Calculated properties

Compound; Space group; Case; Functional; Result
SiTeS; P2_1/c; (100) face; r2SCAN+rVV10; ionization potential 5.83 eV
BaLa2PdO5; P4/mbm; -; DFT-r2SCAN; atomic volume 15.6 Å^3/atom
BeSiSbP; Cc; -; Boltzmann equation in r2SCAN; "off-diagonal fraction κOD/κL at 300 K (BTE, r2SCAN) 0.06 %; lattice thermal conductivity anisotropy ratio κ_max/κ_min at 300 K (BTE, r2SCAN) 1.10; worst-direction phonon thermal conductivity kph at 300 K (Boltzmann transport, r2SCAN) 45.66 W/(m K); mean fractional phonon linewidth at T = 300 K from r²SCAN Boltzmann transport calculations 0.30 %; isotropic average of the lattice thermal conductivity tensor at 300 K (Boltzmann transport, r2SCAN meta-GGA) 47.56 W/(m K); direction-averaged κL (r2SCAN, 300 K, 20 nm grains) 4.32 W/(m K)"
SnCdCs2Te4; I-42m; -; DFT-r2SCAN; lattice contribution to the thermal conductivity at 300 K, maximized over direction (Boltzmann equation, r2SCAN functional) 1.24 W/(m K)
Zr5Ge2Sb2; P2_1/c; non-spin-polarized; r2SCAN+rVV10; atomic volume 21.1 Å^3/atom
V6C2N; P-31m; -; DFT-r2SCAN; "D_calc 5.98 g/cc; formation energy ΔEcp relative to the most competing phases -2 meV per atom; E_coh 6.09 eV per atom; total DOS at the Fermi energy 0.46 per eV per atom"
chalcopyrite GaAgS2; I-42d; carriers: electrons; HSE06 with spin-orbit coupling where it matters, at 300 K; n-type DOS effective mass md* at the HSE06 level 0.20 m_0
Hg7MgTe8; F-43m; -; r2SCAN+rVV10; bulk modulus B0 42 GPa
AgCuCdSiSe4; I-4; -; DFT-r2SCAN; "D_calc 5.44 g/cc; formation energy ΔEcp relative to the most competing phases 12 meV per atom; E_coh 3.28 eV per atom"
HfC2N4; Pbcn; -; DFT-r2SCAN; "modulus of rigidity (G) 20 GPa; E 54 GPa"
Mn3Mg8O11; R-3m; -; r2SCAN+U; "D_calc 4.14 g/cc; formation energy ΔEcp relative to the most competing phases 14 meV per atom"
MgCrTiP3O12; R3c; -; r2SCAN+U; bulk modulus B0 142 GPa